Calculated properties

| crystal | system | theory | largest local magnetic moment (spin contribution) [Bohr magnetons] | total energy per atom referenced to zero strain [meV/atom] | mean in-plane stress σ∥ (positive = tensile) [GPa] |
|---|---|---|---|---|---|
| NiAs-type MnSe | (0001) plane strained biaxially by +2% | DFT (r2SCAN) | 4.360 | 6.555 | 2.623 |